{"formula": "BaAu2Ga2", "sg": "No. 129", "case": "neutral vacancy on the barium sublattice (VBa), 40-atom supercell, referenced to the pure elements", "xc": "r2SCAN+SOC", "remark": "doubtful: it includes the strain energy of another functional's geometry", "defect formation energy [eV]": 3.46}
{"formula": "Ti2VPd8", "sg": "No. 12", "xc": "SevenNet-0 (machine-learned potential)", "remark": "doubtful: it relaxed to a cell whose proportions differ from the given one's by over 8%", "bulk elastic modulus [GPa]": 160}
{"formula": "NpRu2Si2", "sg": "I4/mmm", "case": "(100) surface, 8.2 Å film", "xc": "DFT (r2SCAN)", "vacuum work function [eV]": 4.38}
{"formula": "Sb6SeTe8", "case": "neutral vacancy on the tellurium sublattice (VTe) (site 2 of 4) in a sheet, 30-atom supercell, referenced to the pure elements", "xc": "vdW-DF3-opt2", "remark": "doubtful: it includes the strain energy of another functional's geometry", "defect formation energy [eV]": 1.36}
{"formula": "CaNbO4 (110)", "sg": "No. 2", "case": "11.2 Å thin film", "xc": "DFT (r2SCAN)", "average distance from each atom to its closest neighbor [Å]": 1.878, "film thickness (nucleus to nucleus) [Å]": 9.890, "minimum interatomic distance [Å]": 1.437}
{"formula": "CoNi4Cu3", "sg": "No. 156", "case": "silver substituting for copper (AgCu) (next to 3 Co and 9 Cu), x_Ag = 16.7%", "xc": "DFT-PBEsol", "density of states N(E) averaged over approximately E_F ± 0.4 eV [states/eV per atom]": 1.132, "spin polarization P close to the Fermi level [%]": -58.20, "M_tot per cell [μ_B]": 7.699, "maximum atom-resolved spin moment [μ_B]": 1.736}
{"formula": "Cd2HgTe3", "sg": "No. 156", "case": "neutral vacancy on the cadmium sublattice (VCd) (site 4 of 4), supercell of 36 atoms", "xc": "DFT (r2SCAN)", "remark": "doubtful", "calculated widest gap in the density of states around E_F [eV]": 0.327}
{"formula": "KZn4P3", "sg": "No. 166", "case": "copper substituting for zinc (CuZn) (4-fold site), 1 out of 16", "xc": "vdW-DF-cx", "remark": "doubtful: it includes the strain energy of another functional's geometry", "substitution energy E_sub [eV]": 0.34}
{"formula": "BaAg2SiSTe3", "sg": "No. 1", "case": "bismuth substituting for tellurium (BiTe) (site 3 of 3), x_Bi = 8.33%", "xc": "DFT (r2SCAN)", "M_tot per cell [μ_B]": 1, "maximum atom-resolved spin moment [μ_B]": 0.223}
{"formula": "NiCu2Zn3 (10-10)", "sg": "No. 164", "case": "3.5 Å thin film", "xc": "DFT (r2SCAN)", "vacuum work function [eV]": 3.97}
{"formula": "PtAu4Ag4", "sg": "No. 139", "xc": "EAM (force field)", "bulk elastic modulus [GPa]": 150}
{"formula": "LuNi (010)", "sg": "No. 62", "case": "4.0 Å thin film", "xc": "SOGGA", "remark": "doubtful: it includes the strain energy of another functional's geometry", "surface energy γ [J/m2]": 1.62}